Simulation summary

Within OFR2, Cr$_{2}$VTiN$_{4}$ [#6] (remark: doubtful) is found to have a net magnetization of 0.48 μB/atom.

A sheet of BiOI (+1.5% biaxial strain in its plane) was studied in DFT (r2SCAN), where its conduction-band effective mass equals 0.19 m_0.

Within DFT (r2SCAN), MgGaInO$_{4}$ [#160] ((0001) biaxial strain, ε = -0.8%) is found to have a calculated direct band gap of 2.918 eV.

Within DFT (PBEsol), InPt$_{2}$Np$_{2}$ [#127] (remark: not the ground state) is found to have an electronic DOS in a window of about ±0.2 eV centered on the Fermi energy of 3.164 states/eV per atom, a spin polarization near E$_{F}$ of 81.54 % and a maximum local spin moment of 3.289 μB.

Within sX-LDA, Al$_{2}$NP [#31] is found to have an atomic volume of 14.0 Å³ per atom.

Within DFT (r2SCAN), Nb2CrMn3Ru6 [C2/m] is found to have an electronic DOS in a window of about ±0.4 eV centered on the Fermi energy of 0.661 states/eV per atom, a spin polarization near E$_{F}$ of 68.65 % and a maximum local spin moment of 3.715 μB.

C16H24I4CuN2 [C2] was studied in r2SCAN+D3(BJ), where its net magnetization equals 0.02 μB/atom.

AlCoPt [#194] was studied in EAM (force field), where its atomic volume equals 13.4 Å³ per atom.

Within PBEsol+DMFT, delta′-dititanium nitride is found to have a maximum PM-phase persistent d-shell moment of 0.048 μB, a largest instantaneous d-shell magnetic moment of 1.558 μB and an effective mass enhancement of 1.201.

LaSeBr [#62] (lattice parameters set to LaSeCl values) was studied in hybrid DFT (HSE06), where its calculated direct band gap equals 1.793 eV.

Within DFT (r2SCAN), Mo3RuIrPt [Amm2] (-1.2% uniaxial strain along [001]) is found to have a longest center-to-vertex distance in the Pt coordination polyhedron of 2.820 Å and an average lateral strain of 0.367 %.

Within DFT (PBEsol), cesium hexabromotungstate(IV) [#225] is found to have a calculated bandgap of 0.00 eV.